Computed values

aqueous [ZrCl3(OH)(H2O)2] complex, S = 0 state in a distorted octahedral environment by B3LYP-D4/C-PCM with no outer waters => O–H bond length for the most positively charged H 0.972 angstrom, zero-point energy 166.8 kJ mol⁻¹, Zr coordination number 6
aqueous [Ba(OH)2(H2O)5] complex, distorted capped trigonal prismatic, singlet by B3LYP-D4/C-PCM with no outer waters => O–H bond length for the most positively charged H 0.970 angstrom, zero-point energy 361.3 kJ mol⁻¹, Ba coordination number 7
Cu(C4H4O6)(H2O)2⁻ (aq), roughly seesaw, singlet, ligand bound by 2 alcohol OH, protonated at coordinated alcohol O ×2; ligand, in any protonation state: L-tartrate by B3LYP-D4/C-PCM with no outer waters => O–H bond length for the most positively charged H 0.970 angstrom, zero-point energy 370.3 kJ mol⁻¹, Cu coordination number 4
aqueous [Zn(H2PO4)2(H2O)3] complex, trigonal bipyramidal, singlet, ligand bound by 2 phosphoryl O, protonated at phosphoryl O ×4; ligand, in any protonation state: phosphate by B3LYP-D4/C-PCM with no outer waters => O–H bond length for the most positively charged H 0.972 angstrom, zero-point energy 398.6 kJ mol⁻¹, Zn coordination number 5
[Zn(C2H3N3)(H2O)5]²⁺ dissolved in water, octahedral, singlet, ligand bound by 1 ring N, protonated at ring N; ligand, in any protonation state: 1,2,3-triazole by B3LYP-D4/C-PCM with no outer waters => O–H bond length for the most positively charged H 0.971 angstrom, zero-point energy 483.1 kJ mol⁻¹, Zn coordination number 6
aqueous [Au(C2O4)(H2O)2]⁺, square planar, singlet, ligand bound by 2 carboxyl O; ligand, in any protonation state: oxalate by B3LYP-D4/C-PCM with no outer waters => O–H bond length for the most positively charged H 0.979 angstrom, zero-point energy 206.1 kJ mol⁻¹, Au coordination number 4
aqueous [Ta(C3H2O4)(C3H3O4)(OH)2(H2O)], distorted octahedral, singlet, ligand bound by 3 carboxyl O, protonated at carboxyl O; ligand, in any protonation state: malonate by B3LYP-D4/C-PCM with no outer waters => O–H bond length for the most positively charged H 0.971 angstrom, zero-point energy 448.5 kJ mol⁻¹, Ta coordination number 6
Ti(C2O4)(OH)3(H2O)⁻ (aq), distorted octahedral, singlet, ligand bound by 2 carboxyl O; ligand, in any protonation state: oxalate by B3LYP-D4/C-PCM with no outer waters => O–H bond length for the most positively charged H 0.971 angstrom, zero-point energy 232.3 kJ mol⁻¹, Ti coordination number 6
aqueous [Fe(CN)2(H2O)4]⁺ ion, octahedral, sextet, ligand bound by 2 C; ligand, in any protonation state: cyanide by B3LYP-D4/C-PCM with no outer waters => O–H bond length for the most positively charged H 0.973 angstrom, zero-point energy 298.4 kJ mol⁻¹, Fe coordination number 6
SbF5(OH)⁻ (aq), octahedral coordination, spin singlet by B3LYP-D4/C-PCM with no outer waters => O–H bond length for the most positively charged H 0.974 angstrom, zero-point energy 60.8 kJ mol⁻¹, Sb coordination number 6
aqueous [As(HPO4)(OH)4]⁻, trigonal bipyramidal, singlet, ligand bound by 1 phosphoryl O, protonated at phosphoryl O; ligand, in any protonation state: phosphate by B3LYP-D4/C-PCM with no outer waters => O–H bond length for the most positively charged H 0.972 angstrom, zero-point energy 222.6 kJ mol⁻¹, As coordination number 5
[SiO2F(OH)]²⁻ anion in water, tetrahedral, S = 0 by B3LYP-D4/C-PCM with no outer waters => O–H bond length for the most positively charged H 0.968 angstrom, zero-point energy 59.8 kJ mol⁻¹, Si coordination number 4
aqueous [Si(C2H4NO2)2(OH)2] complex, octahedral, singlet, ligand bound by 2 amine N and 2 carboxyl O; ligand, in any protonation state: glycinate by B3LYP-D4/C-PCM with no outer waters => O–H bond length for the most positively charged H 0.967 angstrom, zero-point energy 457.8 kJ mol⁻¹, Si coordination number 6
aqueous [Al(C6H6NO6)(H2O)2] complex, octahedral, singlet, ligand bound by 1 amine N and 3 carboxyl O; ligand, in any protonation state: nitrilotriacetate by B3LYP-D4/C-PCM with no outer waters => O–H bond length for the most positively charged H 0.973 angstrom, zero-point energy 486.2 kJ mol⁻¹, Al coordination number 6
aqueous [Ga(CH3N5)(OH)2(H2O)3]⁺ ion, octahedral, singlet, ligand bound by 1 ring N, protonated at ring N; ligand, in any protonation state: 5-aminotetrazolate by B3LYP-D4/C-PCM with no outer waters => O–H bond length for the most positively charged H 0.972 angstrom, zero-point energy 437.3 kJ mol⁻¹, Ga coordination number 6
La(OH)4(H2O)⁻ (aq), distorted trigonal bipyramidal, singlet by B3LYP-D4/C-PCM with no outer waters => O–H bond length for the most positively charged H 0.970 angstrom, zero-point energy 169.6 kJ mol⁻¹, La coordination number 5
RuO2F2(OH)⁻ (aq), trigonal bipyramidal, triplet by B3LYP-D4/C-PCM with no outer waters => O–H bond length for the most positively charged H 0.977 angstrom, zero-point energy 61.3 kJ mol⁻¹, Ru coordination number 5
aqueous [Hf(H3SiO4)(OH)3(H2O)2] complex, distorted octahedral, singlet, ligand bound by 1 O, protonated at O ×3; ligand, in any protonation state: silicate by B3LYP-D4/C-PCM with no outer waters => O–H bond length for the most positively charged H 0.971 angstrom, zero-point energy 349.5 kJ mol⁻¹, Hf coordination number 6
aqueous [Cu(NH2OH)2(H2O)4]²⁺, octahedral, doublet, ligand bound by 1 O on N and 1 amine N, protonated at O on N and amine N; ligand, in any protonation state: hydroxylamine by B3LYP-D4/C-PCM with no outer waters => O–H bond length for the most positively charged H 0.972 angstrom, zero-point energy 483.7 kJ mol⁻¹, Cu coordination number 6
aqueous [VO(HO2)(O2)(H2O)], roughly pentagonal pyramidal, singlet, ligand bound by 3 O and 1 OH, protonated at coordinated O; ligand, in any protonation state: peroxide by B3LYP-D4/C-PCM with no outer waters => O–H bond length for the most positively charged H 0.983 angstrom, zero-point energy 139.4 kJ mol⁻¹, V coordination number 6
aqueous [Ni(C5H7O2)(H2O)4]⁺, octahedral, triplet, ligand bound by 2 carbonyl O; ligand, in any protonation state: acetylacetonate by B3LYP-D4/C-PCM with no outer waters => O–H bond length for the most positively charged H 0.971 angstrom, zero-point energy 550.8 kJ mol⁻¹, Ni coordination number 6
aqueous [PbF2(OH)]⁻, trigonal pyramidal, singlet by B3LYP-D4/C-PCM with no outer waters => O–H bond length for the most positively charged H 0.970 angstrom, zero-point energy 35.4 kJ mol⁻¹, Pb coordination number 3
aqueous [FeF(OH)(H2O)4]⁺, octahedral, sextet by B3LYP-D4/C-PCM with no outer waters => O–H bond length for the most positively charged H 0.972 angstrom, zero-point energy 295.5 kJ mol⁻¹, Fe coordination number 6
[In(H2NSO3)(H2O)5]²⁺ dissolved in water, octahedral, singlet, ligand bound by 1 amide N; ligand, in any protonation state: sulfamate by B3LYP-D4/C-PCM with no outer waters => O–H bond length for the most positively charged H 0.974 angstrom, zero-point energy 438.8 kJ mol⁻¹, In coordination number 6
MoF(OH)3(H2O)2⁻ (aq), octahedral quartet, three unpaired electrons by B3LYP-D4/C-PCM with no outer waters => O–H bond length for the most positively charged H 0.972 angstrom, zero-point energy 226.9 kJ mol⁻¹, Mo coordination number 6
[InCl5(H2O)]²⁻ anion in water, octahedral coordination, spin singlet by B3LYP-D4/C-PCM with no outer waters => O–H bond length for the most positively charged H 0.973 angstrom, zero-point energy 75.1 kJ mol⁻¹, In coordination number 6
Ni(SO4)(OH)(H2O)4⁻ (aq), octahedral, triplet, ligand bound by 1 sulfuryl O; ligand, in any protonation state: sulfate by B3LYP-D4/C-PCM with no outer waters => O–H bond length for the most positively charged H 0.971 angstrom, zero-point energy 339.2 kJ mol⁻¹, Ni coordination number 6
aqueous [Ni(C2H2O2S)(H2O)4], octahedral, triplet, ligand bound by 1 carboxyl O and 1 thiol S; ligand, in any protonation state: thioglycolate by B3LYP-D4/C-PCM with no outer waters => O–H bond length for the most positively charged H 0.971 angstrom, zero-point energy 367.3 kJ mol⁻¹, Ni coordination number 6
[Ru(CH3O3S)(H2O)5]²⁺ dissolved in water, octahedral, doublet, ligand bound by 1 sulfuryl O; ligand, in any protonation state: methanesulfonate by B3LYP-D4/C-PCM with no outer waters => O–H bond length for the most positively charged H 0.975 angstrom, zero-point energy 476.8 kJ mol⁻¹, Ru coordination number 6
Si(C4H4O5)(OH)3⁻ (aq), trigonal bipyramidal, singlet, ligand bound by 1 alcohol O and 1 carboxyl O, protonated at carboxyl O; ligand, in any protonation state: L-malate by B3LYP-D4/C-PCM with no outer waters => O–H bond length for the most positively charged H 0.977 angstrom, zero-point energy 347.4 kJ mol⁻¹, Si coordination number 5
aqueous [Mg(OH)2(H2O)4] complex, S = 0 state in a distorted octahedral environment by B3LYP-D4/C-PCM with no outer waters => O–H bond length for the most positively charged H 0.970 angstrom, zero-point energy 316.6 kJ mol⁻¹, Mg coordination number 6
[TiO(C6H4O2)(OH)2]²⁻ anion in water, distorted square pyramidal, singlet, ligand bound by 2 phenolic O; ligand, in any protonation state: catecholate by B3LYP-D4/C-PCM with no outer waters => O–H bond length for the most positively charged H 0.969 angstrom, zero-point energy 300.0 kJ mol⁻¹, Ti coordination number 5